Q: What does r2SCAN on HSE06 geometries give for a Moᵢ center in alpha-Al₂O₃ (charge +1, spin 1/2, about Ci symmetry, nucleus: O with 4 Al at 1.87 to 2.11 Å and 1 Mo at 2.14 Å, 2.14 Å from the atom with the most spin, mean of 2 alike) (remark: in a test radical the isotropic part was over 25% off the all-electron value)?
A: The ¹⁷O isotropic hyperfine coupling constant is -2.02 MHz and the anisotropic part b of the ¹⁷O hyperfine interaction (A∥ = a_iso + 2b) is -2.56 MHz.